Computed values

Q: What does PBEsol give for NbNaRb2O4 (I-42m) (remark: without LO-TO splitting)?
A: The highest optical phonon frequency at Γ is 796 1/cm.

Q: What does HSE06 give for Hg7S2Se3Te2 (R3m)?
A: The calculated bandgap energy is 0.00 eV.

Task: estimate the HSE06 result for ZnO (P63mc) (-1% biaxial strain in the (11-20) plane).
Answer: lattice parameter a 3.219 angstrom, c-axis lattice parameter 26.08 angstrom, density ρ 5.714 g/cc, mean nearest-neighbour (NN) spacing 1.972 angstrom, smallest first-neighbour distance of zinc 1.969 angstrom and maximum first-shell bond length around zinc 1.975 angstrom
When unstrained ZnO (zincite, P63mc) is measured, the density is 5.61 g/cm³.

Q: What does LDA give for Te (R-3) (pressure: 0.5 GPa)?
A: The lowest q = 0 optical phonon frequency ν_opt (minus sign if imaginary) is 66.45 1/cm.

Q: What does PET-MAD-S 1.6 (machine-learned potential) give for Ba2Zn2SiGa (P-6m2)?
A: The G_VRH is 20.60 GPa, the E_VRH is 52.48 GPa, the elastic tensor component C11 is 74.69 GPa, the elastic tensor component C12 is 27.62 GPa, the elastic tensor component C13 is 27.92 GPa and the elastic tensor component C33 is 43.60 GPa.

Task: estimate the SCAN+rVV10 result for Cd5PbSe6 (C2/m) (same cell size and shape as PbSn5Se6) (remark: doubtful: a control may not isolate what it is meant to, or may not be quite as described).
Answer: calculated bandgap energy 0.82 eV

Task: estimate the WC result for AlNb2WC2 (P3m1) (remark: doubtful: it includes the strain energy of another functional's geometry).
Answer: formation enthalpy -0.41 eV/atom

Q: What does HSE06+D3(BJ) give for HfCl3Br (Pmn21)?
A: The calculated lowest direct bandgap is 5.646 eV.